formula  symmetry  case  method  remark  top optical phonon [cm⁻¹]
Ni2Ga2Al  P-3m1  -1% biaxial strain in the (0001) plane  GGA-PBEsol  without LO-TO splitting  376